First-principles data

GGA-PBEsol gives the (11-20) surface of LaAlH6 [R-3m] (6.4 Å film) an ionisation energy of 5.3 eV.

r²SCAN predicts that C on the N site (next to 4 Ga) in Ga4InN5 [I-4] (1 out of 15) has an energy of substitution of 3.6 eV.

r²SCAN+D3(BJ) predicts that an ultrathin sheet of 3R-tantalum disulphide [R3m] (4 ML) has an average DOS within approximately ±0.2 eV of the Fermi level of 0.750 states/eV per atom.

MACE-MPA-0+D3(BJ) (machine-learned potential) gives the (11-20) facet of AlGaScN3 [P3m1] (6.4 Å thick film) a specific surface energy of 1.8 J/m².

r²SCAN predicts that a film with its surfaces parallel to the (110) planes of Cu (copper) (t ≈ 9 Å, outermost Cu atoms replaced with Ni) has a net magnetization of 0.2 μB/atom.

GGA-PBE gives Mn on the Ru site in Al4CuRu [P4/nmm] (1 out of 4) an energy of substitution of 1.4 eV.

r²SCAN gives a (010) film of AuCuSn2 (about 11 Å thick ({0001} on the underlying hexagonal axes), with Si for the outermost Sn) an E_vac − E_F of 4.8 eV.

MACE-MPA-0 (machine-learned potential) gives a neutral Li interstitial defect in hexagonal lanthanum sesquioxide [P-3m1] ((0001) biaxial strain ε = +1%, 30-atom cell, O-rich limit) an E_form of 0.6 eV.

r²SCAN predicts that Ag2BrCl [P-4m2] has a mean electronic dielectric constant ε_∞ of 3.763 and an isotropically averaged refractive index n(λ → ∞) of 1.940.

r²SCAN predicts that the (001) facet of simple cubic germanium (8.1 Å thick film) has a calculated band gap of 0.0 eV.

revPBE gives the (110) facet of AlPtCo2 [Pmmm] (8.5 Å thick film) an E_vac − E_F of 4.6 eV.

PBE+D3(BJ) predicts that a neutral Sn-on-Se antisite (next to 3 Sn) in SnGeSe4 [P-3m1] (24-atom supercell) has an average DOS within approximately ±0.4 eV of the Fermi level of 0.360 states/eV per atom.

PBE+D3(BJ) gives Cd substituting for In in InGaPSb [P3m1] (1 in 9) an average DOS within approximately ±0.4 eV of the Fermi level of 0.181 states/eV per atom.

HSE06@PBE gives GaInSe2 [P63mc] a calculated band gap of 1.1 eV.

GGA-PBEsol predicts that the (11-20) facet of Zn3MgO4 [P3m1] (8.1 Å thick film) has an ionisation energy of 5.9 eV.

MACE-MPA-0 (machine-learned potential) gives AuAg3 [R-3m] a cell volume per atom of 18 Å^3/atom.